Vanadium replacing In in bixbyite indium(III) oxide (space group Ia-3, No. 206) (charge 0, spin 1, on the In site with 6 O at a mean 2.19 Å, about C2 symmetry, nucleus: In with 6 O at 2.16 to 2.21 Å, 3.34 Å from the atom with the most spin, mean of 2 alike) was studied in PBEsol on HSE06 geometries, where its C_Q(¹¹⁵In) equals 161 MHz and its net spin within the atom's Voronoi cell equals 0.011 electrons.